Simulation summary

formula & symmetry & theory & result \\
\hline
Ba2SrAl2P4 & C2/m & r²SCAN+rVV10 & DOS effective mass m$_d$* of the conduction band 0.49 m₀; effective density of states for electrons at room temperature 8.7e+18 per cm³; energy offset of the second conduction band from the first 1.06 eV; hole eff. mass 0.70 m₀; hole density-of-states effective mass 1.2 m₀; VB effective density of states at room temperature 3.3e+19 per cm³ \\
tetragonal Ac$_2$BiN & P4/nmm & r²SCAN+rVV10 & zz component of the Bi electric-field-gradient tensor in its principal axis system -2.11 ×10²¹ V/m²; η$_Q$(Bi) 0.00; absolute value of eQV_zz/h at the bismuth nucleus 21.5 MHz; highest-frequency Bi NQR line 3.59 MHz; zz component of the N electric-field-gradient tensor in its principal axis system -1.44 ×10²¹ V/m²; η$_Q$(N) 0.00 \\
trigonal HfTiN & P3m1 & r2SCAN & lightness in the CIE L*a*b* color space 74; CIELAB red-green coordinate a* 0.00; color parameter b* 3; CIELAB chroma C* 3 \\
monoclinic Pd$_8$Pt$_2$In & C2/m & r2SCAN & number of electrons in occupied 5p states per In atom 1.9; In 5p-band center vs. E$_F$ (occupied states) -3.70 eV \\
triclinic C$_{10}$H$_9$ClN$_2$O$_6$ & P-1 & r²SCAN+rVV10 & mean Bader basin volume V$_{Bader}$ of C 8.8 Å3; mean Bader basin volume V$_{Bader}$ of H 6.3 Å3; mean Bader basin volume V$_{Bader}$ of O 16.3 Å3; mean Bader basin volume V$_{Bader}$ of N 6.8 Å3; mean Bader basin volume V$_{Bader}$ of Cl 28.6 Å3 \\
monoclinic C$_8$H$_{16}$N$_4$O$_5$ & P2$_1$ & r²SCAN+rVV10 & hole effective mass along b 3.1 m₀; effective hole mass parallel to a 5.4 m₀ \\
monoclinic La$_2$CoRhO$_6$ & P2$_1$/c & HSE06 & maximum absolute site-projected moment within Co spheres 2.62 μ_B; maximum absolute site-projected moment within Rh spheres 0.61 μ_B; maximum absolute site-projected moment within O spheres 0.12 μ_B \\
monoclinic MgAmSi$_2$O$_6$ & C2/c & r2SCAN & DOS effective mass m$_d$* of the conduction band 0.41 m₀; effective density of states for electrons at room temperature 6.5e+18 per cm³; ΔE to next CB (same spin) 1.36 eV; hole density-of-states effective mass 30 m₀; VB effective density of states at room temperature 4.1e+21 per cm³; VB1–VB2 splitting in the spin channel of the VBM 0.00 eV \\
trigonal Hf$_2$TiAs$_3$ & P-3m1 & r2SCAN & mean atomic volume 19.1 Å^3/atom \\
tetragonal MgTi$_2$Co$_3$ & P4/mmm & r2SCAN & net magnetization 0.21 T; spin polarization at E$_F$ 40 % \\
orthorhombic CsPr$_2$Ag$_3$Te$_5$ & Cmcm & r²SCAN+rVV10 & mean atoms-in-molecules (AIM) charge on Cs 0.77 e; mean atoms-in-molecules (AIM) charge on Ag 0.10 e; mean atoms-in-molecules (AIM) charge on Pr 1.75 e; mean atoms-in-molecules (AIM) charge on Te -0.91 e \\
BaSnH2Cl8 & P-1 & r²SCAN+rVV10 shifted to the HSE06 gap & long-wavelength refractive index 1.75; clamped-ion dielectric permittivity ε(∞) 3.06; real refractive index (589 nm) 1.78; birefringence in the long-wavelength limit 0.107; birefringence at 589 nm 0.112; Abbe coefficient 32 \\
rhombohedral Mg$_8$Pt$_6$Sb & R-3 & r2SCAN & ħω_p 4.11 eV; RMS Fermi velocity 5.52 ×10⁵ m/s; ρ·λ 17.1 ×10⁻¹⁶ Ω m²; minimum plasma energy ħω_p 3.42 eV; plasma frequency along the direction where it is highest 4.42 eV; resistivity scaling figure of merit ρλ for the best axis 15.0 ×10⁻¹⁶ Ω m² \\
YCoGa3Ge & I4mm & r2SCAN & reflectivity at 450 nm 53 %; reflectivity at 550 nm 53 %; reflectivity at 633 nm 55 %; reflectivity at 650 nm 54 % \\
tetragonal MoRh$_2$Pt$_6$ & P4$_2$/mnm & r2SCAN & C$_{abs}$/V of a small sphere in water (400–700 nm) 7.6 μm²/μm³; C$_{abs}$/V of a small sphere in water (700–1350 nm) 1.9 μm²/μm³ \\
rhombohedral ordered PtTe$_{0.5}$Se$_{0.5}$ & R3m & r²SCAN+rVV10 & ρ × λ (worst axis) 16.9 ×10⁻¹⁶ Ω m² \\